First-principles data

SnSr<sub>4</sub>Se<sub>5</sub> (R-3m)
functional: HSE06
cell volume per atom: 30.3 Å³ per atom

GaTi<sub>2</sub>N MAX phase
functional: MS-B86bl
cell volume per atom: 13.0 Å³ per atom

La3SbBiAs (C2/c), at 1.5 GPa
functional: PBEsol
cell volume per atom: 31.6 Å³ per atom

beta-TeO<sub>3</sub>, uniaxial strain ε = +0.8% along [0001]
functional: GW (G0W0 from HSE06)
theoretical min. direct gap: 3.857 eV

In<sub>8</sub>Au<sub>2</sub>PdNi (I4/mmm)
functional: MACE-MPA-0 (machine-learned potential)
remark: without LO-TO splitting
top zone-centre optical mode: 154 cm-1

ordered Ga<sub>0.5</sub>Al<sub>0.5</sub>BP<sub>2</sub> (Pm), (100) in-plane biaxial strain of -1.6%
functional: r2SCAN
strain energy: 7.277 meV/atom
mean in-plane normal stress in the tension-positive convention: -4.687 GPa

AlScPAs (Cm)
functional: GW (G0W0 from r2SCAN)
theoretical band gap: 2.08 eV

anti-NiAs-type NbN, (11-20) in-plane biaxial strain of +1%
functional: PBEsol
remark: without LO-TO splitting
top zone-centre optical mode: 644 cm-1

ordered Si<sub>0.5</sub>Ge<sub>0.5</sub> (Pmma), at a pressure of 3 GPa
functional: r2SCAN
distance from Ge to its farthest first-shell neighbor: 2.411 Å
volume change: -3.235 %

Zn<sub>3</sub>Ag<sub>2</sub>CuPd<sub>6</sub> (P-1)
functional: PBEsol+DMFT
largest long-lived d-shell local moment in the paramagnetic state: 0.014 Bohr magnetons
maximum instantaneous local moment of a d shell: 0.564 Bohr magnetons
quasiparticle mass enhancement 1/Z: 1.017

GaAl<sub>2</sub>Zn<sub>6</sub>V<sub>3</sub> (C2/m), (001) in-plane biaxial strain of -2.25%
functional: PBEsol
remark: without LO-TO splitting
top zone-centre optical mode: 390 cm-1

Ag<sub>2</sub>Pt<sub>4</sub>Mg<sub>2</sub>B (I4/mmm)
functional: HSE06
theoretical band gap: 0.00 eV

Pd<sub>9</sub>Al<sub>2</sub>Mn (P-3m1)
functional: PBEsol+SOC
remark: doubtful: it includes the strain energy of another functional's geometry
enthalpy of mixing ΔH<sub>mix</sub> from the Pm-3m end members MnPd<sub>3</sub> and AlPd<sub>3</sub>: 1.187 meV/atom

Ga3Al2BAs6 (P3m1), +0.8% biaxial strain in the (0001) plane
functional: PBEsol
lowest optical-branch frequency at the BZ center (negative for an imaginary mode): 40.56 cm-1

Au<sub>2</sub>Pd<sub>3</sub>Ti (Cmmm)
functional: SevenNet-l3i5 (machine-learned potential)
cell volume per atom: 16.2 Å³ per atom

Mg2Si2PSbAs2 (C2), -1.5% biaxial strain in the (001) plane
functional: PBEsol
remark: doubtful
static ε<sub>r</sub>: 13.3